{"formula": "Ga2 Si1 Te1", "sg": "I4̄2d, tetragonal", "xc": "r2SCAN meta-GGA", "harmonic average of the effective mass of holes over crystal directions [mₑ]": 0.166, "Voigt–Reuss–Hill shear modulus [GPa]": 35.61, "modulus of elasticity (Hill average) [GPa]": 88.50, "elastic stiffness c11 [GPa]": 90.78, "elastic stiffness c12 [GPa]": 40.55, "elastic stiffness c13 [GPa]": 40.13}
{"formula": "ordered In₀.₇₅Ga₀.₂₅Se", "sg": "Cm, monoclinic", "xc": "HSE06+D3(BJ)", "theoretical largest energy gap near the Fermi level [eV]": 1.268, "theoretical E_LUMO − E_HOMO [eV]": 1.268}